1. TiV3C3 in R3m, -3% biaxial strain in the (0001) plane: GFN1-xTB (tight binding) cell volume per atom 9 Å3/atom
2. CrNbCN in P4/mmm, No. 123: LDA net magnetic moment μ 0.0 μB per atom